First-principles data

crystal, symmetry, system, functional, remark, result
D022 TiAl3, I4/mmm, -, GGA-PBEsol, -, DOS within ~0.4 eV of EF 0.458 states/eV per atom; highest Γ-point phonon frequency of the simulation cell 355.6 cm⁻¹
La3AuZn2, P4/mmm, -, PET-OMAD-S (machine-learned potential), doubtful: it relaxed to a cell whose proportions differ from the given one's by over 8%, bulk elastic modulus 55 GPa
Cu2Ga4As2SeS3, C2, -, HSE, -, calculated band-gap energy 1.1 eV
Pb6S5, C2/m, "(001) biaxial strain, ε = -1%", PET-OMAD-S (machine-learned potential), -, lowest Γ-point phonon frequency excluding acoustic modes (imaginary reported as negative) 35.66 cm⁻¹
gamma-TaNO, -, -, GGA-PBEsol, -, "lowest Γ-point phonon frequency excluding acoustic modes (imaginary reported as negative) 68.23 cm⁻¹; orientationally averaged electronic relative permittivity εr,∞ 7.494; long-wavelength refractive index n∞ averaged over polarisation directions 2.737"
CaRhMnSi2, I-4m2, -, MACE-MPA-0 (machine-learned potential), -, V/N 17 Å³ per atom
ordered CdS0.4Se0.6, R3m, -, GGA-PBEsol, -, calculated lowest direct bandgap 0.522 eV
Ta7Mo, Cmmm, -0.8% biaxial strain in the (010) plane, HSE, -, V/N 18 Å³ per atom
Au2Bi2O2SSe, P4mm, -, DFT-LDA, -, lowest Γ-point phonon frequency excluding acoustic modes (imaginary reported as negative) -87.68 cm⁻¹
Y2ZrAl6, P6/mmm, -, revTPSS, -, V/N 20 Å³ per atom
NbSi5C6, P3m1, -, MS-PBEl, -, DOS within ~0.4 eV of EF 0.186 states/eV per atom
Hf2CdN, Cmcm, -, r²SCAN, -, lowest Γ-point phonon frequency excluding acoustic modes (imaginary reported as negative) 59.08 cm⁻¹
InBiCl6, P312, -, vdW-DF-cx, -, mh* (harmonic average over directions) 2.634 m0; GH 4.82 GPa; VRH-averaged elastic modulus E 12.56 GPa; c11 27.12 GPa; c12 14.62 GPa
Fr2Tl2I3Br, Pm, -, HSE, -, excess enthalpy over a mechanical mixture of R-3m FrTlBr2 and R-3m FrTlI2 4.407 meV per atom
Lu2CoNi3, R-3m, -, DFT-LDA, doubtful: it includes the strain energy of another functional's geometry, E_form -0.4 eV per atom
Zr2Al, I4/mcm, +4.5% uniaxial strain along [100], MACE-MPA-0 (machine-learned potential), -, strain energy per atom 0.295 meV per atom; stress along the uniaxial loading direction (positive for tension) 0.425 GPa
Bi2P2Te4I3Br, Cm, -, r2SCAN+D3(BJ), -, mh* (harmonic average over directions) 1.112 m0; highest Γ-point phonon frequency of the simulation cell 292.3 cm⁻¹; excess enthalpy over a mechanical mixture of Pm BiPTe2I2 and Pm BiPTe2Br2 2.778 meV per atom
CaZnIn, C2/m, -, PET-MAD-S 1.6 (machine-learned potential), -, E_form -0.5 eV per atom
Ti2Pd3, C2/m, -, DFT-LDA, -, DOS within ~0.2 eV of EF 1.065 states/eV per atom
PtS2Cl6, P-1, under 4 GPa pressure, r2SCAN+D3(BJ), -, V/N 21 Å³ per atom
RuCd2, P4/mmm, -, GGA-PBEsol, without LO-TO splitting, highest optical phonon frequency at Γ 233 cm⁻¹
HfZnAl2, Cmmm, -, r2SCAN+rVV10, -, V/N 16 Å³ per atom
K2ThSnS4, P2/m, fixed Rb2ThSnS4 cell, r²SCAN, without LO-TO splitting, highest optical phonon frequency at Γ 280 cm⁻¹
MgHg3ZnTe5, R3m, uniaxial strain ε = -2.4% along [11-20], HISS, -, calculated band-gap energy 0.8 eV